Calculations on a V_Ti× center in Mg₂TiO₄ (space group Pbam, No. 55) (28-atom simulation cell, with respect to the elemental phases) with r2SCAN+D3(BJ) yield a defect formation enthalpy ΔH_f of 16.05 eV.
Calculations on an Ag_Ca× center (site 1 of 2) in Ca₂YAgSe₄ (space group P2/m, No. 10) (32-atom simulation cell, with respect to the elemental phases) with MACE-MPA-0 (machine-learned potential) yield a defect formation enthalpy ΔH_f of 3.77 eV.
Calculations on a neutral Cu-on-Ru antisite in RuCu2O5 (space group C2/m) (32-atom cell, from the pure elements) with DFT (PBEsol) yield a defect formation enthalpy ΔH_f of 3.33 eV.
Calculations on a neutral Cu-on-As antisite in CuAsO4 (space group C2/c) (36-atom cell, from the pure elements) with r2SCAN+D4 yield a defect formation enthalpy ΔH_f of 6.33 eV.
With DFT (PBEsol), we obtain for a V_Ti× center (5-fold site) in Ca₄Ti₄O₁₁ (space group Pm, No. 6) (38-atom simulation cell, with respect to the elemental phases) a defect formation enthalpy ΔH_f of 3.49 eV.
With MS1, we obtain for a neutral Au-on-Sn antisite in Pd9AuSn2 (space group P4/mmm) (24-atom cell, from the pure elements) (remark: doubtful: it includes the strain energy of another functional's geometry) a defect formation enthalpy ΔH_f of 1.86 eV.
Calculations on a V_La× center (site 2 of 2) in Mg₂La₃In₄ (space group C2/m, No. 12) (36-atom simulation cell, with respect to the elemental phases) with hybrid DFT (HSE06) (remark: doubtful: it includes the strain energy of another functional's geometry) yield a defect formation enthalpy ΔH_f of 2.85 eV.
With DFT (r2SCAN), we obtain for a neutral Ge vacancy (site 4 of 9) in Sn3Ge13 (space group Cm) (32-atom cell, Sn-rich) a defect formation enthalpy ΔH_f of 2.65 eV.
Calculations on a neutral Si-on-Ti antisite in TiSi4C5 (space group Imm2) (50-atom cell, from the pure elements) with DFT (r2SCAN) yield a defect formation enthalpy ΔH_f of -0.52 eV.
Calculations on a Cu_Pt× center (site 3 of 3) in Ca₂Pt₄CuSi₃ (space group P4̄m2, No. 115) (30-atom simulation cell, with respect to the elemental phases) with PET-OMat-S (machine-learned potential) yield a defect formation enthalpy ΔH_f of 1.33 eV.
Calculations on a Nb_Ag× center in Nb₃Mo₃AgAl (space group R3, No. 146) (32-atom simulation cell, with respect to the elemental phases) with PET-MAD-S 1.6 (machine-learned potential) yield a defect formation enthalpy ΔH_f of -0.90 eV.
With DFT (r2SCAN), we obtain for a V_Rb× center in RbNaO (space group P4/nmm, No. 129) (24-atom simulation cell, with respect to the elemental phases) a defect formation enthalpy ΔH_f of 1.95 eV.
With MACE-MPA-0 (machine-learned potential), we obtain for a V_Hg× center in Tl₂HgSiTe₄ (space group I4̄2m, No. 121) (32-atom simulation cell, with respect to the elemental phases) a defect formation enthalpy ΔH_f of 0.99 eV.
Calculations on a neutral Si vacancy (next to 8 Mo and 2 Si) in Mo9NiSi6 (space group C2) (32-atom cell, from the pure elements) with DFT (LDA) (remark: doubtful: it includes the strain energy of another functional's geometry) yield a defect formation enthalpy ΔH_f of 2.64 eV.
Calculations on a V_Au× center (site 2 of 2) in MnAu₂Ga (space group Pmmm, No. 47) (32-atom simulation cell, with respect to the elemental phases) with DFT (PBEsol) yield a defect formation enthalpy ΔH_f of 0.60 eV.
Calculations on a V_F× center in kononovite (NaMgSO₄F) (32-atom simulation cell, with respect to the elemental phases) with hybrid DFT (HSE06) (remark: doubtful: it includes the strain energy of another functional's geometry) yield a defect formation enthalpy ΔH_f of 6.92 eV.
With DFT (PBEsol), we obtain for a V_Si× center (site 2 of 5) in Ge₅Si₇ (space group P2, No. 3) (Ge-rich limit, 48-atom supercell) a defect formation enthalpy ΔH_f of 2.99 eV.
With MACE-MPA-0 (machine-learned potential), we obtain for a neutral Zr vacancy in ZnZr (space group Pm-3m) (32-atom cell, Zr-rich) a defect formation enthalpy ΔH_f of 1.92 eV.
Calculations on a V_Nb× center (site 6 of 7) in Nb₁₃W₃ (space group Amm2, No. 38) (Nb-rich limit, 32-atom supercell) with DFT (r2SCAN) yield a defect formation enthalpy ΔH_f of 3.03 eV.
With DFT (PBEsol), we obtain for an Al_W× center in Nb₂WAlC₂ (space group P6₃mc, No. 186) (48-atom simulation cell, with respect to the elemental phases) a defect formation enthalpy ΔH_f of 0.70 eV.
Calculations on a Rh_Ga× center in LiRh₄GaO₈ (space group F4̄3m, No. 216) (56-atom simulation cell, with respect to the elemental phases) with PET-OMat-S (machine-learned potential) yield a defect formation enthalpy ΔH_f of 3.48 eV.
With DFT (r2SCAN), we obtain for a Ge_Sn× center (site 1 of 4) in Sn₄Ge₁₁Si (space group P3m1, No. 156) (48-atom simulation cell, with respect to the elemental phases) a defect formation enthalpy ΔH_f of -0.21 eV.
With hybrid DFT (HSE06), we obtain for a neutral Na interstitial in Na2SnF6 (space group P42/mnm) (36-atom cell, from the pure elements) (remark: doubtful: it includes the strain energy of another functional's geometry) a defect formation enthalpy ΔH_f of 0.51 eV.
With DFT (PBEsol), we obtain for a neutral Al-on-Zr antisite in Zr2Al2Si2C5 (space group R-3m) (33-atom cell, from the pure elements) a defect formation enthalpy ΔH_f of 2.57 eV.
Calculations on a neutral B vacancy (site 1 of 2) in Al3B2As5 (space group R3m) (70-atom cell, from the pure elements) with PET-MAD-S 1.6 (machine-learned potential) (remark: doubtful: the cells may differ in a second way, such as a distortion that only some of them made, so their differences needn't come from the stated change) yield a defect formation enthalpy ΔH_f of 1.51 eV.
Calculations on a Hᵢ× center in MnCl₂Br₂ (space group P1̄, No. 2) (30-atom simulation cell, with respect to the elemental phases) with hybrid DFT (HSE06) (remark: doubtful: it includes the strain energy of another functional's geometry) yield a defect formation enthalpy ΔH_f of -1.10 eV.
With PET-OMat-S+D3(BJ) (machine-learned potential), we obtain for a Liᵢ× center in RbAg₃CdC₆N₆ (space group P312, No. 149) (34-atom simulation cell, with respect to the elemental phases) a defect formation enthalpy ΔH_f of -1.47 eV.
Calculations on a V_Ga× center (site 2 of 3) in Ca₄MgGa₃ (space group P4/mmm, No. 123) (32-atom simulation cell, with respect to the elemental phases) with r2SCAN+SOC yield a defect formation enthalpy ΔH_f of 1.65 eV.
With hybrid DFT (HSE06), we obtain for a V_S× center (next to 1 Hg and 3 Zn) in CdHg₂Zn₃S₆ (space group P3m1, No. 156) (48-atom simulation cell, with respect to the elemental phases) (remark: doubtful: it includes the strain energy of another functional's geometry) a defect formation enthalpy ΔH_f of 2.29 eV.
Calculations on a Fe_Ag× center (site 2 of 2) in FeAg₂ZnO₄ (space group P2/m, No. 10) (32-atom simulation cell, with respect to the elemental phases) with DFT (PBEsol) (remark: doubtful) yield a defect formation enthalpy ΔH_f of 0.18 eV.
Calculations on a V_Zn× center (site 6 of 7) in MgZn₇O₈ (space group Cm, No. 8) (32-atom simulation cell, with respect to the elemental phases) with DFT (PBEsol) yield a defect formation enthalpy ΔH_f of 5.55 eV.
With DFT (r2SCAN), we obtain for a neutral N vacancy in La2NTe (space group Cccm) (32-atom cell, from the pure elements) a defect formation enthalpy ΔH_f of 3.63 eV.